DFT results

When a two-dimensional (2D) nanosheet of Zr₂S₂TeSe is calculated with HSE, the EA is 4.8 eV.
We ran PBE+D3(BJ) on the (100) surface plane of GaAl₂As₃ in No. 44 (8.1 Å slab) and found that its EA is 4.1 eV.
When a (100) film of MgZn2Te3 (about 11 Å thick ({110} on the underlying cubic axes), with O for the outermost Te) is calculated with r2SCAN+D3(BJ), the EA is 4.1 eV.
We ran rSCAN on a slab model of the (112̄0) surface of CdHgS₂ (≈8-Å-thick layer) and found that its EA is 4.5 eV.
We ran RPBE on a two-dimensional (2D) nanosheet of AlNbN₂Br₂ in No. 6 (number of layers: 1) (remark: doubtful) and found that its EA is 4.4 eV.
When the (110) surface plane of zinc-blende aluminum monophosphide (11.7 Å slab) is calculated with r²SCAN, the EA is 4.4 eV.
We ran LDA on the (110) surface plane of LiAgF₂ in No. 31 (8.5 Å slab) and found that its EA is 5.2 eV.
We ran LDA on the (112̄0) surface plane of InGaAlAs₃ in No. 156 (6.2 Å slab) and found that its EA is 5.0 eV.
In experiments on AgCl (Fm-3m), the electron affinity is 3 eV. When the (001) surface plane of rock-salt silver monochloride (10.9 Å slab) is calculated with GGA-PBE, the EA is 4.4 eV.
When a neutral S vacancy (site 1 of 3) in a sheet of Bi2Sb2SeS3Te2 (20-atom cell) is calculated with HSE06@PBE (remark: doubtful), the EA is 4.4 eV.
When a two-dimensional (2D) nanosheet of Hf₂ZrS₆ in No. 148 (number of layers: 1) is calculated with HSE06@PBE, the EA is 4.8 eV.
When a two-dimensional (2D) nanosheet of B₂CSe in No. 160 (3 monolayers) is calculated with LAK (remark: doubtful), the EA is 3.4 eV.